Simulation summary

According to transition-state theory on RPBE with PBEsol's prefactor, an isolated Mo adatom at a close-packed step edge of Rh(100) (remark: the same calculation in r2SCAN+rVV10 missed its lab check on barriers) has a periphery-diffusion hopping rate per path along the foot of the step at 25 °C of 0.0012 s⁻¹, a periphery-diffusion hopping rate per path along the foot of the step at 100 °C of 1.7 s⁻¹, a periphery-diffusion hopping rate per path along the foot of the step at 250 °C of 6300 s⁻¹ and a periphery-diffusion hopping rate per path along the foot of the step at 400 °C of 610000 s⁻¹.

According to r²SCAN on r²SCAN+rVV10 geometries, a Sn atom (bonded to 4 Cl) of gaseous tin tetrachloride (SnCl4) (single molecule in vacuum) has a Q_Bader of Sn (ground state) of 2.03 e and a Bader atomic charge q(Sn) in the core-hole final state, hole charge counted of 2.21 e.

According to LAK on r²SCAN geometries, an O atom (bonded to 4 Zn at 2.00 to 2.07 Å) in a-GaZnO (Ga:Zn = 1:5) (defect-free, melt-quenched sample 1) (remark: such values missed their lab check; a learned potential made the glass) has a ¹⁷O NMR quadrupolar coupling parameter C_Q of -3.67 MHz.

According to ωB97M-V/SMD//B3LYP-D4, the first transition state in the aqueous cleavage of the Si-N bond of Si(NH2)2-NH in the ring Si(NH2)2NH(SiH2NH) (a cluster model of silicon nitride) by HF (3 further explicit waters, etchant at 1 mol/L, associative path; at this point: Si-F forms) has a Wiberg bond order between the central Si and the leaving N of 0.78, a central Si atomic charge (IAO) of 1.75 e, an IAO atomic charge on the departing N atom of -1.20 e and a forming-bond Si–F Wiberg index of 0.08.

At the scalar-relativistic LDA level, a free pair of neutral titanium and cadmium atoms (CM-frame energies, classical scattering off the repulsive wall of the lowest electronic state found) (remark: not checked against measurements) shows a momentum-transfer cross section at 100 eV of 4.22 Å², a momentum-transfer cross section at 300 eV of 2.56 Å², a momentum-transfer cross section at 1000 eV of 1.39 Å² and a momentum-transfer cross section at 3000 eV of 0.715 Å².

According to r2SCAN, interstitial O paired with Zr-site Ge in monoclinic O2Zr (minimum-energy configuration at every charge state) (remark: not checked against measurements) has a lowest principal value of the force dipole tensor at defect charge q = -2, Fermi level at the top of the valence band (positive when it dilates the crystal) of -6.4 eV, an intermediate principal value of the elastic dipole tensor (positive = expansive) for charge state -2, Fermi level at the VBM of -4.4 eV and a largest eigenvalue of the defect force-dipole tensor at charge -2, with the Fermi level at the valence band edge (positive when the defect expands the lattice) of 14.8 eV.

According to r²SCAN+rVV10, the reaction GeH2(g) → GeH2* (addition to dangling bonds; the Ge atom bridges the two sites) at the two atoms of one dimer (bare Si and bare Si) on 2×1-reconstructed Si(001), otherwise H-terminated (surface cell area 2.36 nm²) (remark: not checked against measurements) has a product energy referenced to the separated reactants of -3.23 eV.

At the PBE0-D3(BJ)//ωB97X-D3(BJ) level, the gas-phase dissociative ionization e⁻ + GeMeF3 → GeF3 + CH3⁺ + 2 e⁻ (remark: not checked against measurements) shows a 0 K thermochemical threshold energy of 13.57 eV.

At the r²SCAN+rVV10 level, the reaction [C2H3O2]* + TiCl4 → Cl* + [C2H3O2]TiCl3 at a full inhibitor layer of acetic acid (bound by AcOH + OH* → C2H3O2* + H2O; 3.4 per nm²), less one molecule per cell, on amorphous SiO2 with 4.1×10¹⁴ OH/cm² (1.45 nm² surface unit cell) (remark: an unconfirmed saddle; one patch of a glass that a learned potential made; the slab has a lower form) shows a r‡(Ti–O) for the reacting atoms of 2.43 Å, a r‡(Cl–Si) for the reacting atoms of 2.47 Å, a r‡(Ti–Cl) for the reacting atoms of 2.40 Å and a r‡(O–Si) for the reacting atoms of 1.82 Å.

According to r2SCAN, the halfway point of 1/6[11-2] slip on the (111) plane in random fcc Au0.917Pd0.083 (unsegregated) (remark: rough) has a fault-normal expansion of 0.10 Å.

According to HSE06 (relaxed in HSE06), self-trapped holes (a peroxide at charge +2) in amorphous In-Ga-Zn oxide (In:Ga:Zn = 10:1:1) (on atoms within a few Å of an O site at the top of the valence band, originally bonded to Zn at 1.99 Å, In at 2.00 Å, In at 2.05 Å) (remark: a learned potential made the glass; not checked against measurements, and a related check on crystals missed; one site in one model; includes a lasting rearrangement of the glass; a lower form of another sort isn't counted) has an effective U parameter (correlation energy) of -0.66 eV.

According to PBEsol, Zn-doped Σ9 (114)[1-10] symmetric tilt grain boundary in bcc Mo (0.84 nm² per solute atom) (remark: only its sign in r2SCAN was checked against measurements) has a ΔW_sep per solute atom (Rice-Wang), as-cleaved solute site, negative for embrittlement of -0.99 eV.

At the PBEsol on r²SCAN+rVV10 geometries level, perovskite CaZrO3 (stress-free, space group Pnma, pseudocubic axes a ≤ b ≤ c) (remark: this method missed its lab check) shows an optical dielectric constant ε_opt (E ∥ a) of 4.63, a high-frequency relative permittivity ε∞ in the b direction of 4.71 and a high-frequency dielectric constant along c of 4.71.

According to scalar-relativistic Hartree-Fock, a free pair of neutral lithium and iridium atoms (lowest potential curve found, separated-atom asymptote set to zero) (remark: not checked against measurements; lacks spin-orbit coupling, which matters here) has a V(r = 0.7 Å) of 123.9 eV, a V(r = 0.8 Å) of 75.05 eV, a V(r = 0.9 Å) of 46.15 eV, a V(r = 1 Å) of 28.95 eV, a V(r = 1.1 Å) of 18.80 eV and a V(r = 1.2 Å) of 12.43 eV.

At the r²SCAN+rVV10 level, the reaction O-[C4H12NSi]* + Mo(NMe2)4 → O-Mo(NMe2)3* + [C4H12NSi]NMe2 (Mo(NMe2)4 = tetrakis(dimethylamido)molybdenum) at a full inhibitor layer of bis(dimethylamino)dimethylsilane (bound by SiMe2(NMe2)2 + H* → SiC4H12N* + C2H7N; 1.8 per nm²), less one molecule per cell, on amorphous Al2O3 with 7.2×10¹⁴ OH/cm² (1.11 nm² surface unit cell) (remark: not checked against measurements; from a constrained structure, not a true saddle; one patch of a glass that a learned potential made; the slab has a lower form; the true top may be higher) shows a saddle-point energy relative to the isolated reactants of 1.00 eV.

At the r²SCAN ΔSCF level, interstitial O in HfO4Zr (space group Pc, #7) (polar orthorhombic phase, Hf and Zr in alternate (001) planes, charge -2, atom: Hf with 8 O at 2.06 to 2.32 Å, 2.1 Å from the defect) (remark: such values missed their lab check, which had only other elements; the frozen core may make Hf's shifts 10 to 20% too large) shows a ΔEB(Hf 4f) relative to the perfect crystal of -0.54 eV, a Hf 4f initial-state CLS vs. defect-free bulk of -0.48 eV and a final-state term of the Hf 4f CLS (referenced to the defect-free bulk) of -0.06 eV.